DFT results

With DFT (PBEsol), we obtain for polar orthorhombic (Pca21) Hf0.5Zr0.5O2 with N on 3.12% of the anion sites and compensating vacancies on 1.56% of the O sites (biaxially strained (0%) (111) film, single Hf16Zr16O61N2 SQS, coherent polarization reversal through the tetragonal structure) (remark: not checked against measurements) a barrier height for polarization switching of 48.5 meV per formula unit, an energy difference between the reversed and initial states at fixed dopant positions of 11.1 meV per formula unit and a spontaneous polarization Ps (half the switched charge along c) of 50.2 μC/cm2.

Calculations on wurtzite-structure Al0.75Sc0.25N with 6.25% anion-site occupancy by oxygen and 2.08% charge-compensating metal-site vacancies ((0001) film, εxx = εyy = -1%, single SQS cell (Al35Sc12N45O3), lowest unconstrained switching pathway found, 48 f.u. switched) with r2SCAN+rVV10 (remark: not checked against measurements) yield a barrier height for polarization switching of 73.0 meV per formula unit.

With r2SCAN+rVV10, we obtain for polar orthorhombic (Pca21) HfO2 with Tb on 12.5% of the cation sites and compensating vacancies on 3.12% of the O sites (at zero stress, one Hf28Tb4O62 SQS realization, spatially uniform switching, roles of polar and spacer layers exchanged) (remark: not checked against measurements) a barrier height for polarization switching of 50.4 meV per formula unit, an energy difference between the reversed and initial states at fixed dopant positions of 43.5 meV per formula unit and a spontaneous polarization Ps (half the switched charge along c) of 43.0 μC/cm2.

With DFT (PBEsol), we obtain for polar orthorhombic (Pca21) Hf0.5Zr0.5O2 with Lu on 6.25% of the cation sites and compensating vacancies on 1.56% of the O sites (Hf15Zr15Lu2O63 SQS (one configuration), (001) film strained biaxially by 0%, collective polarization reversal with role reversal of polar and spacer layers) (remark: not checked against measurements) a barrier height for polarization switching of 49.3 meV per formula unit, an energy difference between the reversed and initial states at fixed dopant positions of 14.8 meV per formula unit and a spontaneous polarization Ps (half the switched charge along c) of 49.8 μC/cm2.

Calculations on polar orthorhombic (Pca21) ZrO2 with Y on 12.5% of the cation sites and compensating vacancies on 3.12% of the O sites ((001) film at +2% biaxial strain, one quasi-random Zr28Y4O62 cell, lowest unconstrained path found for polarization reversal in 32 formula units) with DFT (r2SCAN) (remark: not checked against measurements; a more distorted form of the stress-free polar phase is lower) yield a barrier height for polarization switching of 14.5 meV per formula unit.

With HSE06 on r2SCAN+rVV10 geometries, we obtain for polar orthorhombic (Pca21) HfO2 with In on 6.25% of the cation sites and compensating vacancies on 1.56% of the O sites ((001) film with εxx = εyy = -2% in the film plane, one Hf30In2O63 SQS supercell, homogeneous reversal via space group Pbcm, O atoms traversing the cation planes) (remark: not checked against measurements) a barrier height for polarization switching of 178.3 meV per formula unit.

With HSE06 on r2SCAN+rVV10 geometries, we obtain for polar orthorhombic (Pca21) Hf0.5Zr0.5O2 with Tb on 6.25% of the cation sites and compensating vacancies on 1.56% of the O sites (unstressed, one Hf15Zr15Tb2O63 SQS, +P to −P along the lowest unconstrained path located, 32 f.u. switched) (remark: not checked against measurements) a barrier height for polarization switching of 40.1 meV per formula unit.

With DFT (r2SCAN), we obtain for HfO2 (polar orthorhombic, No. 29) doped with Ba and Mo on 3.12% and 3.12% of the cation sites respectively (no applied stress, one quasirandom Hf30BaMoO64 supercell, single-domain homogeneous reversal by way of the T phase (P4_2/nmc)) (remark: not checked against measurements) a barrier height for polarization switching of 49.6 meV per formula unit, an energy difference between the reversed and initial states at fixed dopant positions of -13.8 meV per formula unit and a spontaneous polarization Ps (half the switched charge along c) of 49.1 μC/cm2.